| formula | space group | case | theory | remark | result |
|---|---|---|---|---|---|
| (11-20) Cd2 Mg1 S2 Te1 surface | P3m1 | film thickness 4.2 Å | DFT-PBEsol | - | ionization potential 5.96 eV |
| Sn2SiGe3 | Pmm2 | N substituting for Ge (next to 2 Ge and 2 Si), 1 in 12 | MACE-MPA-0 (machine-learned potential) | - | ΔE<sub>sub</sub> 1.33 eV |
| As1 Ca1 Mg2 P1 | P3m1 | neutral vacant Ca site, 45 atoms per supercell, pure elements as reference | DFT (LDA) | doubtful: it includes the strain energy of another functional's geometry | energy of formation 5.48 eV |
| Ti4SiBi2 | I4/mcm | (101) surface, 8.9 Å film | HSEsol | doubtful: it includes the strain energy of another functional's geometry | γ<sub>surf</sub> 1.59 J/m2 |
| Ge3 Hf5 | P6<sub>3</sub>/mcm | Mg dopant on a Hf site (15-fold site), 1 in every 20 substituted | DFT-r2SCAN | - | density of states N(E) averaged over approximately E<sub>F</sub> ± 0.4 eV 0.450 states/eV per atom |
| Heusler TiNi2Ga | Fm-3m | (110) surface, 4.1 Å film | DFT-PBEsol | - | γ<sub>surf</sub> 1.96 J/m2 |
| Ag1 Cu4 Ga3 Y2 | C222 | Si dopant on a Ga site (4-fold site), 1 in every 9 substituted | r²SCAN+SOC | doubtful: it includes the strain energy of another functional's geometry | ΔE<sub>sub</sub> 0.01 eV |
| Co1 Ni14 Pd1 | Amm2 | neutral vacant Ni site (site 4 of 7), supercell of 48 atoms | DFT-r2SCAN | - | mean outward NN displacement Δr around the defect -0.031 angstrom; max. displacement of host atoms 0.078 angstrom |
| Ag1 Mg4 Y5 | P4/mmm | neutral vacant Y site (site 2 of 3), 40 atoms per supercell, pure elements as reference | PET-OMAD-S (machine-learned potential) | - | energy of formation 1.59 eV |
| Zr2N2Te | P63/mmc | (11-20) surface, 5.5 Å film | DFT-HSE06 | doubtful: it includes the strain energy of another functional's geometry | γ<sub>surf</sub> 1.01 J/m2 |
| SrY2S3 | P-3m1 | P substituting for S (next to 6 Y), 1 in 12 | DFT (LDA) | doubtful: it includes the strain energy of another functional's geometry | ΔE<sub>sub</sub> 1.06 eV |
| Co2 Ir3 Ru2 | C2/m | - | r²SCAN+rVV10 | - | density of states N(E) averaged over approximately E<sub>F</sub> ± 0.2 eV 0.991 states/eV per atom; spin polarization near the Fermi level -15.52 %; largest atomic spin magnetic moment 1.960 μB |
| (001) Br3 Hg1 Rb1 surface | C2/m | film thickness 10.2 Å | rSCAN | - | conduction band minimum below the vacuum level 3.70 eV |
| scheelite zirconium germanate | - | La dopant on a Zr site, 1 in every 4 substituted | DD-PBE0 | - | calculated largest spacing between adjacent energy levels near the Fermi level 4.589 eV; calculated HOMO-LUMO gap 0.958 eV; M<sub>tot</sub> per cell 1 μB; largest atomic spin magnetic moment 0.345 μB |
| Au1 Br4 K2 | P4/mmm | neutral vacant K site, supercell of 28 atoms | DFT-HSE06 | - | density of states N(E) averaged over approximately E<sub>F</sub> ± 0.4 eV 0.293 states/eV per atom |
| Al1 Mo6 Pt1 | P-4m2 | neutral antisite Mo on the Pt sublattice, supercell of 32 atoms | DFT-PBEsol | - | density of states N(E) averaged over approximately E<sub>F</sub> ± 0.4 eV 0.709 states/eV per atom |
| Mn5Al | Cmmm | (100) surface, 3.9 Å film | DFT-HSE06 | - | calculated bandgap energy 0.00 eV |
| potassium germyl (KGeH<sub>3</sub>) | P2<sub>1</sub>/m | Sn dopant on a Ge site, 1 in every 6 substituted | DFT (LDA) | - | calculated largest spacing between adjacent energy levels near the Fermi level 2.152 eV; calculated HOMO-LUMO gap 2.152 eV |
| Hf2Ta5MoC6 | P1 | neutral Ta vacancy (site 4 of 5), 28-atom cell, from the pure elements | AM05 | doubtful: it includes the strain energy of another functional's geometry | energy of formation 5.75 eV |
| Al5 Cu1 | - | thin (110)-oriented layer, film thickness ~9 Å, {111}-oriented with respect to the parent cubic axes, Ga in place of the outermost Al | DFT-r2SCAN | - | density of states N(E) averaged over approximately E<sub>F</sub> ± 0.2 eV 0.374 states/eV per atom |
| Cl2 Hf1 S2 | C2/m | 2D sheet, 1 ML | MS2 | - | conduction band minimum below the vacuum level 4.33 eV |
| Ca1 O5 V2 | P2<sub>1</sub>/m | Pb dopant on a vanadium site, 1 in every 8 substituted | DFT-r2SCAN | - | ΔE<sub>sub</sub> 5.35 eV |
| Mg4 S7 Se1 Zn4 | Pm | - | DFT-PBEsol | - | calculated largest spacing between adjacent energy levels near the Fermi level 2.088 eV; calculated HOMO-LUMO gap 2.088 eV |
| (10-10) Al6 Mn1 Si2 surface | P-62m | film thickness 17.7 Å | DFT-HSE06 | doubtful: it includes the strain energy of another functional's geometry | γ<sub>surf</sub> 0.97 J/m2 |